compound	symmetry	theory	elastic constant C44 [GPa]	Poisson's ratio (Hill average)	longitudinal speed of sound in a polycrystal [km/s]	transverse speed of sound in a polycrystal [km/s]	elastic Debye temperature [K]
rhombohedral ordered Cd₀.₈Mg₀.₂Se₀.₂Te₀.₈	R3m, no. 160	PET-OMat-S (machine-learned potential)	10.92	0.341	3.228	1.586	162.6
CsZnP	P63/mmc	MACE-MPA-0 (machine-learned potential)	19.36	0.207	3.919	2.381	252.6
tetragonal ordered CdS₀.₂₅Se₀.₅Te₀.₂₅	P4̄m2, no. 115	PET-OMAD-S (machine-learned potential)	21.20	0.364	3.559	1.645	180.3
tetragonal ordered Cd₀.₂Hg₀.₈Te	I4̄m2, no. 119	PET-MAD-S 1.6 (machine-learned potential)	15.08	0.391	2.613	1.106	113.3